* wurtzite ZnO (P63mc), Sn on Zn's site next to a vacancy of O, charge +2: r²SCAN average partial charge from Bader analysis of 2 oxygen atoms 3.7 Å away from the defect center -1.26 e, average partial charge from Bader analysis of 2 oxygen atoms 3.9 Å away from the defect center -1.26 e
* bare monoclinic HfO2(-111), ordered monolayer of the phosphonic acid C18H39O3P (R-PO(OH)2 → RPO3H* + H*, R = octadecyl, H* on a surface anion), 4.58 molecules per nm², 2 per cell: optB88-vdW on rev-vdW-DF2 geometries (remark: not checked against measurements; a proton has passed between the heads, so the equation gives their average form) reaction energy per molecule relative to the uncoated surface and gas-phase molecules (negative = favorable) -4.78 eV
* amorphous In-Ga oxide (In:Ga = 1:2), O vacancy (charge +1; the missing O was bonded to 1 In and 3 Ga; nearest metals Ga at 2.1 Å, In at 2.1 Å, Ga at 2.2 Å, Ga at 2.4 Å and Ga at 3.2 Å): HSE06 on r2SCAN geometries (remark: not checked against measurements; a learned potential made the glass; it may ionize in a larger cell; this form is never the stable one in HSE06) second-moment width √M2 of the full In, Ga and H ESR hyperfine envelope 450.6 mT, root-mean-square width of the entire electron spin resonance spectrum arising from indium, gallium and hydrogen hyperfine interactions (neglecting the nucleus that broadens it most) 15.7 mT, PR_spin (fraction of cell, ≈180 atoms) 0.031
* a-InGaZnO4 (low density, 4.75 g/cc), In atom (bonded to 5 O and 1 H; to 6 O without the defect; 2.40 Å from the defect) at interstitial H (charge -1; as H on metal; nearest metals Ga at 1.7 Å, In at 2.0 Å, In at 2.4 Å, In at 3.2 Å and Ga at 3.4 Å): r²SCAN (remark: not checked against measurements; a learned potential made the glass; usually not the lowest form at this charge; without the cell's charged background, about 0.2 eV higher per unit of positive charge; with the core hole its sign may differ) initial-state In 1s binding energy relative to the average for indium in the defect-free film -0.12 eV, initial-state ΔBE(In 1s) vs. the same atom without the defect -0.22 eV
* amorphous SiO2 with 4.1 OH per nm², etch step (*O)3SiF + HBr(g) → (*O)2SiBrF + *OH (HBr breaking the Si-O back bond), at the Si that starts bonded to F at 1.56, O at 1.61, O at 1.62 and O at 1.63 Å, whose 1.63 Å bond breaks, 1.45 nm² cell: transition-state theory on r2SCAN+rVV10 (remark: this method missed its lab check on barriers; one patch of a glass that a learned potential made; one site of one small amorphous model; the surface is metastable, as it has a lower form) log10 of the rate of passage through the TS in s⁻¹ per free site from the gas-phase reactant at 1 Torr and 25 °C -12.2, log10 of the rate of passage through the TS in s⁻¹ per free site from the gas-phase reactant at 1 Torr and 250 °C -6.0, log10 of the rate of passage through the TS in s⁻¹ per free site from the gas-phase reactant at 1 Torr and 600 °C -2.6, log10 of the rate constant in s⁻¹ for reaction from the adsorbed state at 25 °C -11.3, log10 of the rate constant in s⁻¹ for reaction from the adsorbed state at 250 °C -1.5, log10 of the rate constant in s⁻¹ for reaction from the adsorbed state at 600 °C 3.7
* interstitial N at the coincidence interface of C54 TiSi2(001) with two sheets of graphene, one solute atom per 0.59 nm², matched at 1:4 surface cells, rotated by 0.1°, graphene strained by -2.8% and -3.4%, with a the shortest axis and c the longest: rev-vdW-DF2 (remark: not checked against measurements; an idealized interface, with no sites tried inside the graphene) segregation energy at the most stable site, relative to an interstitial site in bulk TiSi2 (negative = favourable) -1.71 eV
* bare amorphous Al2O3, etch step HCl(g) → Cl (on 1 Al) + H (on 1 O) (HCl splitting its H-Cl bond, starting over Al and O), 1.11 nm² cell: r2SCAN+rVV10 (remark: one patch of a glass that a learned potential made) calculated thin-slab energy gap before the reaction step, taking surface states into account 4.30 eV, calculated E_gap (thin slab, incl. surface states, products adsorbed) 4.39 eV
* bare Mo(110) slab, tetrakis(dimethylamido)hafnium adsorbed, A = 1.12 nm² per cell: transition-state theory on r2SCAN+rVV10 Arrhenius Ea for molecular desorption at 250 °C 3.70 eV, log10 of the prefactor of molecular desorption in s⁻¹ at 250 °C 23.2, decadic logarithm of the molecular desorption rate constant in s⁻¹ at 150 °C -20.9, decadic logarithm of the molecular desorption rate constant in s⁻¹ at 250 °C -12.5, decadic logarithm of the molecular desorption rate constant in s⁻¹ at 350 °C -6.8, decadic logarithm of the molecular desorption rate constant in s⁻¹ at 450 °C -2.7
* Si–Ge bond cleavage in Si(GeH3)3-GeH3 (a cluster model of SiGe) by OH⁻ in aqueous solution, 3 extra explicit H2O, [etchant] = 1 M, associative pathway: LC-ωPBE-D3(BJ)/SMD//B3LYP-D4 (remark: this method missed its lab check; no saddle was found, so a constrained structure stands in for it) ΔG‡(TS2) with respect to the separated reactants for Si–Ge bond scission at 25 °C 74.1 kJ mol⁻¹
* Ru(CH2CHCCH2)(ads) → Ru(ads) + CH2CHCCH2(ads) on Ru(10-15): r2SCAN+rVV10//rev-vdW-DF2 (remark: the same calculation in rev-vdW-DF2 missed its lab check) activation energy from the adsorbed reactant 0.97 eV
* aqueous cleavage of the Si-N bond of SiCl(OH)2-NHSiH3 (a cluster model of nitride with leftover Cl) by F⁻, 3 extra explicit H2O, [etchant] = 1 M, associative pathway: LC-ωPBE-D3(BJ)/SMD//B3LYP-D4 (remark: this method missed its lab check; the change with temperature is unreliable; a lower path may exist; ωB97M-V's Si-N barriers are far below those from measured etch rates) log10(k_Eyring/s⁻¹) per bond at 80 °C with 1 mol/L etchant -0.2
* adsorbate-free Si(001)-(2x1), band of the O-H stretch of OH bonded to Si (one mode per cell) at the reacting site after the step H2O(g) → OH* + H* (at the two atoms of one dimer (bare Si and bare Si)), in-plane cell area of 2.4 nm²: GGA-PBEsol (remark: the product may have lower forms) ω_harm 3684 cm-1
* the reaction TiCpCl2* → TiCl2* + (Cp)* on Al-terminated γ-TiAl(110): harmonic transition-state theory on optB88-vdW//rev-vdW-DF2 (remark: the same calculation in rev-vdW-DF2 missed its lab check on barriers) log10(kf/s⁻¹) at 200 °C -0.5, log10(kf/s⁻¹) at 300 °C 2.0, log10(kf/s⁻¹) at 400 °C 3.7, log10 kb (s⁻¹ per site, unit coverages) at 300 °C 7.6
* amorphous Si3N4 with 4.3 NH2 and 4.3 NH per 100 Å² of surface, reaction N-H* + Ru(tmm)(CO)3 → N-Ru(CO)3(tmm·H)* (Ru(tmm)(CO)3 = tricarbonyl(trimethylenemethane)ruthenium) at a full inhibitor layer of methanesulfonic acid (bound by MeSO3H + NH2* → CH3SO3* + NH3; 3.4 per nm²), less one molecule per cell,, A = 1.16 nm² per cell: optB88-vdW//r2SCAN+rVV10 (remark: not checked against measurements; its edge-sharing tetrahedra may be unusually reactive; one patch of a glass that a learned potential made; the slab has a lower form) ETS relative to the separated reactants 1.11 eV, reaction barrier from the adsorbed state 1.95 eV, ΔETS = ETS(with inhibitor) − ETS(without inhibitor), best site on each surface 0.97 eV, reaction energy from the separated reactants to the adsorbed products 0.57 eV
* amorphous Ga-Zn-O with Ga:Zn = 1:5, Ga atom (neighbours O at 1.84, 1.93, 1.94, 1.98 and 2.11 Å; nearest metal Zn at 2.91 Å; 4.17 Å from the defect) at interstitial H (charge 0; as H on metal; nearest metals Zn at 1.7 Å, Zn at 1.8 Å, Zn at 3.0 Å, Zn at 3.1 Å and Zn at 3.3 Å): r²SCAN (remark: a learned potential made the glass; this form is never the stable one in HSE06) spin-up minus spin-down s-electron count in the atomic PAW sphere -0.001 electrons, p component of the local spin magnetization in the PAW sphere 0.000 electrons, local d spin magnetization in the PAW sphere 0.001 electrons
* reaction in which aqueous peracetic acid oxidizes the silicon–hydrogen bond of the Si(GeH3)(SiH3)(OH)-H cluster model for SiGe, 3 additional explicit water molecules, 1 M etchant, stepwise oxidation: B3LYP-D4/C-PCM (remark: this method missed its lab check) Gibbs free energy increase at 25 °C between the two points that define the ωB97M-V barrier 83.1 kJ mol⁻¹